DFT results

With DFT-r2SCAN, we obtain for a Ga atom (bonded to 4 O; 3.33 Å from the defect) at interstitial H (charge -1; as a hydroxyl; nearest metals Zn at 2.4 Å, Zn at 2.5 Å, Zn at 2.6 Å, In at 3.1 Å and Ga at 3.3 Å) in low-density a-InGaZnO4 (ρ = 5.24 g/cm³) (remark: such values missed their lab check; a learned potential made the glass; metals trap two of the electrons, and in HSE06 such forms are almost never as stable as charge +1; includes a lasting rearrangement of the glass; the sign means little, as η is near 1) a ⁷¹Ga NMR quadrupolar coupling parameter C_Q of -14.2 MHz and an EFG asymmetry parameter η of 0.98.